Computed values

[DFT (r2SCAN)] Pd5Bi (Cmme, no. 67): shortest Pd–Pd distance = 2.79 Å, closest Pd–Bi contact distance = 2.82 Å
[r2SCAN+rVV10] AgCm2Cl8 (C2/m, no. 12): energy above the convex hull = 29 meV per atom, cohesive energy of the solid = 4.04 eV per atom, mass density = 5.61 g/cm^3, net magnetic moment = 13 μB per formula unit, spin-orbit-corrected formation energy per atom = -2.024 eV per atom
[r2SCAN+rVV10] RbNaHfBr6 (P-31c): average QTAIM atomic volume of Rb = 29.4 Å³, average QTAIM atomic volume of Na = 9.5 Å³, average QTAIM atomic volume of Hf = 12.5 Å³, average QTAIM atomic volume of Br = 42.7 Å³
[DFT (r2SCAN)] CrIrAl5 (P4/mmm, no. 123): real part of the relative permittivity at 633 nm = -1.8, imaginary part of the dielectric constant at a wavelength of 633 nm = 21